The (010) surface plane of monoclinic CoAl2Si2 (space group #12) (5.5 Å thick) was studied in HISS, where its calculated bandgap equals 0.0 eV.